- elementary step *NH → *H + *N on the Al-terminated (001) surface of θ-phase CuAl$_2$: rev-vdW-DF2 (remark: this method missed its lab check) activation energy (E$_a$) relative to the adsorbed reactant state 1.78 eV
- ligand dissociation step on Ir(211) (BH$_2$OC(CF$_3$)(CHC(CF$_3$)(O))* → hfac* + BH$_2$*), hfac: hexafluoroacetylacetonate: rev-vdW-DF2 (remark: this method missed its lab check; a bond is so stretched that an adsorbate may be little more than its pieces; a lower path, on which other bonds change too, may exist; the barrier may be far too high, as the path may not begin at the reactant's lowest pose; further bonds break past the saddle) activation energy (E$_a$) relative to the adsorbed reactant state 0.81 eV
- cyclo[C(CH(CH$_3$)$_2$)CH$_2$CH$_2$CH(CH$_3$)CH$_2$CH$_2$]* → cyclo[C(CH(CH$_3$)$_2$)CH$_2$CH$_2$CH(CH$_3$)CH$_2$CH]* + H* on Ru(10$\bar{1}$5): rev-vdW-DF2 (remark: this method missed its lab check) activation energy (E$_a$) relative to the adsorbed reactant state 0.04 eV
- surface reaction CCO_ads → C2_ads + O_ads on Mo(110) with 10.7 × 10¹⁴ cm⁻² of preadsorbed O, supercell area of 1.12 nm²: optB88-vdW//rev-vdW-DF2 (remark: the same calculation in rev-vdW-DF2 missed its lab check on clean surfaces' barriers; the layer has a lower arrangement that the search missed; the barrier may be too high, as the path starts above the reactants' lowest state; the layer rearranges into a higher form than its reference, and a lower one may exist) activation energy (E$_a$) relative to the adsorbed reactant state 2.24 eV, transition-state energy relative to that on the clean surface, both referenced to the gas phase 1.93 eV